[r2SCAN meta-GGA] In2B5Sb7 in R3m: computed E_gap = 0.0 eV
[DFT (PBEsol)] ZrMoSi6 in P4/mmm: computed E_gap = 0.0 eV